We ran PBE0-D3(BJ)//ωB97X-D3(BJ) on gaseous ZnMe(SiMe3) (name: methyl(trimethylsilyl)zinc) (remark: not checked against measurements; the ion is at best metastable) and found that its EA (adiabatic) is -0.22 eV and its anion vertical detachment energy is 0.29 eV. When gaseous PtI2 (name: platinum diiodide) is calculated with ωB97M-V//ωB97X-D3(BJ) (remark: not checked against measurements), the EA (adiabatic) is 3.77 eV. We ran r2SCAN-D4//ωB97X-D3(BJ) on gaseous SiF(OEt) (name: ethoxofluorosilicon) (remark: not checked against measurements; the ion is at best metastable) and found that its EA (adiabatic) is 0.18 eV and its anion vertical detachment energy is 0.55 eV. When gaseous CF3CHCF3 is calculated with ωB97M-V//ωB97X-D3(BJ) (remark: not checked against measurements), the EA (adiabatic) is 2.64 eV. When gaseous StBu (name: tert-butanethiyl radical) is calculated with CCSD(T)//ωB97X-D3(BJ), the EA (adiabatic) is 2.07 eV. When gaseous Co(CO)(NO)(NCMe) (name: (acetonitrile)(carbonyl)(nitrosyl)cobalt) is calculated with PBE0-D3(BJ)//ωB97X-D3(BJ) (remark: not checked against measurements; the ion is at best metastable), the EA (adiabatic) is 0.51 eV and the anion vertical detachment energy is 0.70 eV. We ran ωB97M-V//ωB97X-D3(BJ) on gaseous BCl2(NHMe2) (name: dichloro(dimethylamine)boron) (remark: not checked against measurements) and found that its adiabatic EA with the anion optimized to a complex of weakly interacting fragments is 0.38 eV. When gaseous CH3CH2CH2CO is calculated with ωB97M-V//ωB97X-D3(BJ) (remark: not checked against measurements), the EA (adiabatic) is 0.42 eV. When gaseous Ta(SiCl3)Cl3 (name: trichloro(trichlorosilyl)tantalum) is calculated with ωB97M-V//ωB97X-D3(BJ) (remark: not checked against measurements), the EA (adiabatic) is 2.76 eV. We ran ωB97M-V//ωB97X-D3(BJ) on gaseous SnCl3(NHMe2) (name: trichloro(dimethylamine)tin) (remark: not checked against measurements) and found that its EA (adiabatic) is 3.40 eV. When gaseous AlMe3(PH3) (name: trimethyl(phosphine)aluminium) is calculated with CCSD(T)//ωB97X-D3(BJ) (remark: not checked against measurements; the ion is at best metastable; a dipole-bound anion wouldn't show in this basis), the EA (adiabatic) is -0.19 eV. When gaseous CH3CF2 (name: 1,1-difluoroethyl radical) is calculated with PBE0-D3(BJ)//ωB97X-D3(BJ) (remark: this method's mean absolute error is over its lab check's limit), the EA (adiabatic) is 0.47 eV.